Simulation summary

With HSE, we obtain for C on Si's site next to F on O's site in alpha-quartz SiO2 (space group P3221) (net spin 0 μB at charge +1 and 1 μB at charge 0, in a metastable form at charge +1) (remark: it has rearranged away from the named sites; such values missed their lab check) a Franck–Condon shift d<sub>FC</sub> in charge state +1, from the geometry of charge state 0 of 2.58 eV, a Huang–Rhys factor S for relaxation in charge state +1 from the geometry of charge state 0 of 41, an effective vibrational energy ħΩ of the charge +1 state along the +1/0 configuration coordinate of 59 meV, a Franck–Condon shift d<sub>FC</sub> in charge state 0, from the geometry of charge state +1 of 2.00 eV, a Huang–Rhys factor S for relaxation in charge state 0 from the geometry of charge state +1 of 28 and an effective vibrational energy ħΩ of the charge 0 state along the +1/0 configuration coordinate of 67 meV.
With r²SCAN, we obtain for a vacancy on the O sublattice adjacent to a C-on-O substitution in alpha-alumina (net spin 1 μB at charge +3 and 0 μB at charge +2) (remark: it has rearranged away from the named sites; one charge is never the lowest (negative U); such values missed their lab check) a Franck–Condon shift d<sub>FC</sub> in charge state +3, from the geometry of charge state +2 of 1.48 eV, a Huang–Rhys factor S for relaxation in charge state +3 from the geometry of charge state +2 of 22, an effective vibrational energy ħΩ of the charge +3 state along the +3/+2 configuration coordinate of 60 meV, a Franck–Condon shift d<sub>FC</sub> in charge state +2, from the geometry of charge state +3 of 1.58 eV, a Huang–Rhys factor S for relaxation in charge state +2 from the geometry of charge state +3 of 24 and an effective vibrational energy ħΩ of the charge +2 state along the +3/+2 configuration coordinate of 59 meV.